First-principles data

When a rearranged form of bare monoclinic HfO2(001), after replacing 0.9 O per nm² by S (1.05 nm² cell) is calculated with r2SCAN+rVV10 (remark: from a provisional projection), the average ICOHP of the S-Hf bonds for added S coordinated to 3 Hf is -3.48 eV and the mean ICOBI per S–Hf bond, added S with 3 Hf neighbors is 0.62.
We ran r²SCAN on an In atom (bonded to 5 O; 3.70 Å from the defect) at an O vacancy holding one H (charge -1; as H on metal; the missing O was bonded to 1 In and 3 Zn; nearest metals Zn at 1.5 Å, Zn at 2.0 Å, Zn at 2.1 Å, In at 2.1 Å and In at 3.5 Å) in amorphous ternary oxide containing indium and zinc in a mole ratio of 1 to 3 (remark: not checked against measurements; a learned potential made the glass; it may ionize in a larger cell; metals trap two of the electrons, and in HSE06 such forms are almost never as stable as charge +1; without the cell's charged background, about 0.2 eV higher per unit of positive charge; with the core hole its sign may differ) and found that its initial-state contribution to the In 1s binding energy shift from the average over In atoms in the defect-free film is 0.28 eV and its initial-state chemical shift of the In 1s XPS binding energy from the same atom's defect-free value is -0.15 eV.
We ran B3LYP-D4/C-PCM with no outer waters on aqueous [Ga(C10H12N2O8)]⁻ (distorted octahedral, singlet, ligand bound by 2 amine N and 4 carboxyl O; ligand, in any protonation state: ethylenediaminetetraacetate) and found that its highest vibrational wavenumber in the harmonic approximation is 3145 cm⁻¹.
When a Mg substitutional on Sn (Mg(Sn)) in rutile stannic oxide (charge -1, spin 1/2, about Cs symmetry, nucleus: Sn with 6 O at 2.02 to 2.09 Å, 4.78 Å from the atom with the most spin, mean of 2 alike) is calculated with DD-PBE0 on HSE06 geometries (remark: the isotropic part lacks core polarization), the isotropic ¹¹⁹Sn hyperfine coupling constant A_iso is 15.9 MHz and the anisotropic ¹¹⁹Sn hyperfine coupling constant b (A∥ = a + 2b) is -1.17 MHz.
When Ru migration by the vacancy mechanism in ZrB2 (space group P6/mmm) (on Zr's site, paired with a vacancy of Zr, rich limits set by the pure elements or spontaneous vacancies, ignoring other compounds) is calculated with optB86b-vdW on r2SCAN geometries (remark: the same calculation in r2SCAN missed its lab check; may not be converged with the cell's size; an upper bound; diffusion in real samples may be far faster), the activation energy of diffusion with equilibrium vacancies, Zr-rich is 9.84 eV and the activation energy of diffusion with equilibrium vacancies, B-rich is 6.68 eV.
We ran r²SCAN on tetragonal tetraberyllium boride (space group P4/nmm, tetragonal) (r2SCAN structure) and found that its areal ballistic conductance for transport normal to the (001) plane is 0.296 ×10¹⁵ S/m², its areal ballistic conductance for transport normal to the (100) plane is 0.597 ×10¹⁵ S/m², its areal ballistic conductance for transport normal to the (110) plane is 0.598 ×10¹⁵ S/m², its areal ballistic conductance for transport normal to the (101) plane is 0.573 ×10¹⁵ S/m² and its areal ballistic conductance for transport normal to the (111) plane is 0.577 ×10¹⁵ S/m².
When one Rh atom adsorbed on Si(111) with each topmost Si atom capped by a single F is calculated with transition-state theory on PBEsol with r2SCAN+rVV10's prefactor (remark: the same calculation in r2SCAN+rVV10 missed its lab check on barriers; it lies within the top layers, so is no ordinary adatom; an idealized termination), the k_hop per path along the easiest direction (T = 25 °C) is 1.8e-22 s⁻¹, the k_hop per path along the easiest direction (T = 100 °C) is 1.1e-15 s⁻¹, the k_hop per path along the easiest direction (T = 250 °C) is 5.5e-08 s⁻¹ and the k_hop per path along the easiest direction (T = 400 °C) is 0.0010 s⁻¹.
When the second transition state in the aqueous cleavage of the B-O bond of B(OH)2-OSi(OH)3 (a cluster model of borosilicate glass) by H3PO4 (2 further explicit waters, etchant at 1 mol/L, associative path; at this point: H transfer) is calculated with ωB97M-V/SMD//B3LYP-D4, the B-O Wiberg bond order (bond to the leaving group) is 0.63, the IAO atomic charge at the B centre is 0.89 e and the leaving-oxygen IAO charge is -0.80 e.
We ran r2SCAN-D4//ωB97X-D3(BJ) on the gas-phase dissociative ionization e⁻ + CMe2 → CMe⁺ + CH3 + 2 e⁻ (remark: not checked against measurements; a ground state's spin is unsure) and found that its reaction threshold energy from thermochemistry at 0 K is 11.93 eV.
We ran HSE06 on a Pt substitutional on Si (Pt(Si)) in zinc-blende Si0.5Ge0.5 (an ordered alloy, net spin 1 μB at charge +1 and 2 μB at charge 0) (remark: the same atoms are lower as another defect; the spin is unsure; such barriers missed their lab check, and real ones can be far lower) and found that its Marcus barrier height for electron trapping at the defect with charge +1 is 0.98 eV and its non-radiative hole-capture barrier by Marcus theory, starting from charge state 0 is 0.12 eV.
When the reaction Ti-O + H2O → Ti-OH + H-O of one molecule with one Ti-O bond in amorphous SrTiO3 network (at one 1.96 Å bond picked for a low product, with the attacked Ti bonded to 5 O, and the leaving O to 2 Ti and 1 Sr at angles of 103° and 121° to the bond) is calculated with r2SCAN+rVV10 (remark: a learned potential made the glass), the calculated band gap at Γ of the host cell before the molecule is added is 3.64 eV and the calculated zone-center band gap of the supercell with the intact molecule next to the reaction site is 3.61 eV.
When the reaction Si-CH3 + HF → Si-F + CH4 of one molecule with one Si-CH3 bond in hydrogenated amorphous silicon carbide (SiC:H) with 42% H (modelled as Si40C44H60) (at one 1.88 Å bond picked for a low transition state, with the attacked Si bonded to 2 C and 2 Si, and the leaving C to 3 H and 1 Si at angles of 108°, 109° and 114° to the bond, with the molecule beside it, before it reacts) is calculated with r2SCAN+rVV10 (remark: the glass is a bond-switching model), the Si···C separation of the attacked centre and the leaving atom is 1.88 Å, the distance between the attacked Si and the F of the molecule is 4.15 Å, the distance d(F–H) between the molecule's F and the H being transferred is 0.96 Å and the internuclear distance r from the migrating H to the leaving-group C is 3.75 Å.